Ta occupying an Al site at the coincidence-site-lattice Σ5 (310)[001] symmetric tilt boundary in θ-CuAl₂, replacing Al at the most open boundary site, coverage of one solute atom per 0.91 nm² by DFT (r2SCAN) (remark: not checked against measurements) → segregation energy from a substitutional site in bulk CuAl2 (negative if bound) -0.40 eV
O vacancy with added 2 F near the interface of La-doped HfO2/SiO2 on Si(001), 0.2 Angstrom into the amorphous HfO₂ layer from interface 2, the first SiO₂–HfO₂ interface by hybrid DFT (HSE06) (remark: one site in one model; not checked against measurements) → binding energy (positive if bound) relative to 2 free F atoms (charge 0 before and after) 11.61 eV
O diffusion along the coincidence interface of Ir(111) with Ta-terminated WC-type TaN(0001), 16:13 coincidence cell, rotation angle 13.9°, TaN strained by 2.7% and 2.7% by DFT (r2SCAN) (remark: this method missed its lab check; an idealized interface) → activation energy including any defect formation (along [-101]) 2.82 eV, activation energy including any defect formation (along [1-21]) 2.82 eV, activation energy in the easiest direction minus the bulk's -0.04 eV, activation energy in the easiest direction minus the bulk's, plus the segregation energy -4.58 eV
amorphous oxide of Ga and Zn in the atomic ratio 1:5, Ga atom (neighbours O at 1.81, 1.82, 1.86 and 1.87 Å; nearest metal Zn at 2.91 Å), pristine, quenched model 6 by r²SCAN ΔSCF (remark: not checked against measurements; a learned potential made the glass) → core-level Ga 2p binding-energy shift (relative to its element's mean in the defect-free film) -0.14 eV
amorphous In-Zn oxide (In:Zn = 1:5), O atom (neighbours Zn at 1.89 Å (which has 3 O), Zn at 1.97 Å (4 O), Zn at 2.01 Å (4 O), In at 2.23 Å (4 O); 3.37 Å from the defect) at an O vacancy holding one H (charge 0; as H on metal; the missing O was bonded to 3 In; nearest metals In at 2.1 Å, In at 2.2 Å, In at 2.8 Å, In at 3.5 Å and Zn at 3.6 Å) by HSE06 on r²SCAN geometries (remark: not checked against measurements; a learned potential made the glass; it may ionize in a larger cell; this form is never the stable one in HSE06) → isotropic ¹⁷O hyperfine coupling -81.0 MHz, principal ¹⁷O hyperfine value (smallest in size) -69.0 MHz, principal ¹⁷O hyperfine value (middle in size) -70.0 MHz, principal ¹⁷O hyperfine value (largest in size) -104 MHz
wurtzite AlN (P6₃mc), pair made of O incorporated on the N sublattice and a H interstitial defect (O_{N}–Hᵢ), M_tot = 1 μ_B at q = +1, M_tot = 0 μ_B at q = 0 by HISS (remark: one charge is never the lowest (negative U)) → mass-weighted displacement ΔQ between the charge states (+1/0) 1.58 amu^½ Å, largest displacement of an atom between the charge states (+1/0) 0.34 Å
the transition state of the gas-phase protolysis SiCl4 + CH3CH2OH → SiCl3OCH2CH3 + HCl, singlet path by ωB97X-D3(BJ) → Si-Cl distance (breaking bond) 2.59 Å, Si-Cl Mayer bond order (breaking bond) 0.52, H-O distance (breaking bond) 1.09 Å, H-O Mayer bond order (breaking bond) 0.59, Si-O distance (forming bond) 1.74 Å, Si-O Mayer bond order (forming bond) 0.88
NbSi₂ (P6₂22), Os dissolved, Δμi ≤ 0 and vacancy E_f ≥ 0 as the only bounds on the rich limits, no limits from other compounds by DFT (r2SCAN) (remark: this method missed its lab check; this route is in doubt) → equilibrium activation energy of diffusion by Nb vacancies, from its most stable site (Nb-rich) 8.78 eV, equilibrium activation energy of diffusion by Nb vacancies, from its most stable site (Si-rich) 7.18 eV